DFT-PBEsol gives Bi at the Σ9 (221)[1-10] symmetric tilt grain boundary in fcc Al (one solute atom per 0.96 nm²) (remark: the same calculation in r2SCAN missed its lab check) a solute binding energy at the most stable site relative to a substitutional site in bulk Al, negative if bound of -0.72 eV.